DFT results

| crystal | space group | system | theory | remark | result |
|---|---|---|---|---|---|
| TiHf₂C₂N | I4mm | - | PBE | - | V/N 11.6 Å³/atom |
| Na2Li2V5O12 | P-3 | - | r²SCAN | - | maximum atom-resolved spin moment 1.650 μB |
| AlGaInP₃ | P3m1 | biaxial ε_∥ = +1%, (0001) plane | PBEsol | doubtful | orientationally averaged electronic relative permittivity ε_r,∞ 10.15; directionally averaged long-wavelength refractive index 3.186 |
| MgZn2O3 | R3 | +2.4% biaxial strain in the (0001) plane | rigid-ion Morse (force field) | - | V/N 11.8 Å³/atom |
| ordered Hf₀.₂₅Zr₀.₇₅N | P-3m1 | ordered P-3m1 structure with 12% unlike-atom pairs | PBEsol | - | calculated E_gap 0.00 eV |
| TiNb2CN2 | P3m1 | -1.2% uniaxial strain along [11-20] | r²SCAN | - | V/N 10.5 Å³/atom |
| BiNbLi₂O₆ | R3 | (0001) in-plane biaxial strain of +3.6%, no out-of-plane cell relaxation | MACE-MPA-0 (machine-learned potential) | - | strain energy 21.81 meV per atom; average in-plane stress (tensile positive) 7.243 GPa |
| Mo₂WNbS₈ | P3m1 | biaxial ε_∥ = +1%, (0001) plane | PBE+D3(BJ) | - | strain energy 2.683 meV per atom; average in-plane stress (tensile positive) 2.634 GPa |
| ordered Sn₀.₇₅Ge₀.₂₅O₂ | Immm | biaxial ε_∥ = +1.5%, (100) plane | SevenNet-l3i5+D3(BJ) (machine-learned potential) | - | strain energy 4.517 meV per atom; average in-plane stress (tensile positive) 4.013 GPa |
| SiCO4 | C2221 | -1.2% uniaxial strain along [001] | PBEsol | - | a-axis length 6.274 Å; b-axis lattice constant 6.275 Å; cell length c 6.162 Å; calculated density 2.850 g/cm³; average nearest-neighbour interatomic distance 1.426 Å; shortest Si–neighbor distance in the first coordination shell 1.629 Å |
| Hf3TiB4 | Cmmm | at 6 GPa | PBEsol | - | a-axis length 6.607 Å; b-axis lattice constant 9.357 Å; cell length c 3.318 Å; calculated density 10.14 g/cm³; average nearest-neighbour interatomic distance 2.307 Å; shortest Hf–neighbor distance in the first coordination shell 2.341 Å |
| NiPt₃Ti₄Ge₄ | R3m | - | PBEsol | - | effective mass of electrons 2.13 m₀ |
| WMoS4 | P-3m1 | - | rev-vdW-DF2 | doubtful | hole effective mass m_h* harmonically averaged over directions 0.783 m₀ |
| ordered Ba₀.₅Sr₀.₅Hf₀.₅Ti₀.₅O₃ | Cm | ε_[001] = -2%, uniaxial | PET-MAD-S 1.6 (machine-learned potential) | - | strain energy 4.349 meV per atom; uniaxial stress σ (positive in tension) -5.286 GPa |
| MoHfO₅ | C2/m | ε_[100] = -0.8%, uniaxial | PBEsol | - | maximum first-shell bond length around molybdenum 1.996 Å; average transverse strain 0.291 % |
| ordered NbS₁.₅Se₀.₅ | - | isolated sheet, under an in-plane biaxial strain of +2.4% | r²SCAN | doubtful | E_vac − E_F 6.14 eV |